Calculated properties

When Hf5TiC3N3 (P3m1) is calculated with LDA, the density of states within about 0.4 eV of the Fermi level is 0.255 states/eV per atom. We ran GGA-PBEsol on a neutral Ta-on-Mg antisite in Mg3TiTa3N8 (R-3m) (30-atom cell) (remark: doubtful: the average over energy may be far from the value at the Fermi level itself, and can even change the other way) and found that its density of states within about 0.4 eV of the Fermi level is 0.215 states/eV per atom. We ran optPBE-vdW on LaPdSi (#194) and found that its density of states within about 0.4 eV of the Fermi level is 0.805 states/eV per atom. We ran rVV10 on Sb substituting for Te (site 3 of 3) in ZrMoSeTe3 (P3m1) (1 in 12) and found that its density of states within about 0.4 eV of the Fermi level is 0.513 states/eV per atom.